Computed values

- the gas-phase dissociation HfCl(OH)3 → Hf(OH)3 + Cl: PBE0-D3(BJ)//ωB97X-D3(BJ) (remark: not checked against measurements) bond dissociation energy at 0 K 5.30 eV
- the gas-phase dissociation MgO → Mg + O: r2SCAN-D4//ωB97X-D3(BJ) (remark: not checked against measurements) bond dissociation energy at 0 K 2.61 eV
- SiHFI + F channel of gas-phase SiHF2I dissociation: PBE0-D3(BJ)//ωB97X-D3(BJ) (remark: not checked against measurements) bond dissociation energy at 0 K 6.39 eV
- the gas-phase dissociation AlCl(AsH3) → AlCl + AsH3: PBE0-D3(BJ)//ωB97X-D3(BJ) (remark: not checked against measurements) bond dissociation energy at 0 K 0.14 eV
- the gas-phase dissociation PdF4 → PdF3 + F: PBE0-D3(BJ)//ωB97X-D3(BJ) (remark: not checked against measurements) bond dissociation energy at 0 K 1.63 eV
- Os(OH)3(g) dissociating to Os(OH)2(g) and OH(g): PBE0-D3(BJ)//ωB97X-D3(BJ) (remark: not checked against measurements; includes a large, rough spin-orbit shift; a ground state's spin is unsure) bond dissociation energy at 0 K 3.49 eV
- gas-phase dissociation GaMe(SMe) → GaMe + SMe: r2SCAN-D4//ωB97X-D3(BJ) (remark: not checked against measurements) bond dissociation energy at 0 K 1.99 eV
- AlH2 + I channel of gas-phase AlH2I dissociation: ωB97M-V//ωB97X-D3(BJ) (remark: not checked against measurements) bond dissociation energy at 0 K 3.61 eV